Computed values

We ran DFT-r2SCAN on RbBaBi (P-62m) and found that its atomic volume is 47.4 Å³ per atom.
When Mn2Ni3Sb2 (Immm) is calculated with DFT-r2SCAN, the atomic volume is 15.5 Å³ per atom.